Computed values

[MACE-MPA-0 (machine-learned potential)] cubic RuCoAl2 [Fm-3m]: V/N = 13 Å^3/atom
[PBE] monoclinic Nb2WMoO8 [C2/m]: avg. NN distance at the Mo site (6 neighbors) = 2.050 Å
[optB88-vdW] tetragonal MgZnS2 [P4/mmm], constrained to the MgZnSe2 lattice: calculated band gap = 0.0 eV
[PBE+U] monoclinic SrPr2Mn3O9 [C2/c]: lattice parameter a = 9.604 Å, lattice constant b = 5.593 Å, lattice parameter c = 13.42 Å, conventional unit cell angle β = 90.10 °
[PBE] Pt4S5Te2Se, sheet, on the lattice of Sn4S5Te2Se (remark: doubtful): VBM depth below vacuum = 5.3 eV
[r²SCAN] monoclinic SnSi5 [P21/m], +2% (001) biaxial strain: calculated smallest direct gap = 0.537 eV
[PET-OMat-S (machine-learned potential)] rhombohedral As2FeAlO6 [R3m]: K_0 = 90 GPa
[Stillinger-Weber (force field)] Cd5SSe4 [R3m] (remark: without LO-TO splitting): top zone-centre optical mode = 358 cm⁻¹